Simulation summary

## Mn diffusion along the coincidence interface of Cu(111) with two sheets of graphene, commensurate 12:13 surface cells, θ = 16.1°, ε(graphene) = -1.5%, -1.5%
RPBE+D4 results
remark: the same calculation in r2SCAN missed its lab check; an idealized interface
energy of the substitutional Mn above the most stable state of Mn there: 0.00 eV
energy of the pair of substitutional Mn and a vacancy on Cu sites above the most stable state of Mn there: 1.12 eV